First-principles data

According to r2SCAN+rVV10, a surface Zn atom (bonded to 3 S, and to Cl of the adsorbate; 2.1 Å below the adsorbate-free surface's top heavy atom) beside reacted HfCl4 (turned into Cl4H2HfS (with H2S from the slab, on S and Zn)) on zinc-blende ZnS(110) with one H2S per outermost Zn, two thirds intact and one third as SH + H (surface concentration Γ = 0.82 nm⁻²) (remark: the surface is metastable, as it has a lower form; other products may be lower) has a minimum Zn–S bond length of 2.28 Å, a largest bonded Zn–S distance of 2.33 Å and an interatomic distance of the Zn-Cl bond (substrate to adsorbate) of 2.44 Å.